Calculated properties

* PtB in I4/mmm, +3.6% shear strain between [110] and [001]: DFT (PBEsol) calculated Eg 0.00 eV
* HfZrTi2S4Se4 in C2/m, at 1 GPa: DFT (LDA) calculated Eg 0.00 eV
* Bi4O3Te3 in R3m: r2SCAN+D3(BJ) calculated Eg 0.64 eV
* BiTl2FeO6 in R3: hybrid DFT (HSE06) (remark: not the ground state; doubtful: two programs disagree under PBEsol) calculated Eg 1.65 eV